Simulation summary

r2SCAN predicts that an added helium atom in amorphous Ti35Si22N43 (in one cell, at the highest saddle of the easiest endless path, with nearby atoms Si 1.95, N 1.97, N 1.99, Si 2.09, N 2.25, Ti 2.34, Ti 2.93 Å away) (remark: a learned potential made the glass; no mode is imaginary here, as the unstable one also moves the host) has a lowest of the three local vibrational mode (LVM) frequencies of He in the frozen host of 87 cm-1, a He vibrational frequency (host atoms fixed, middle of three modes) of 574 cm-1 and a vibration frequency of the stiffest of the three helium modes in a static host of 1041 cm-1.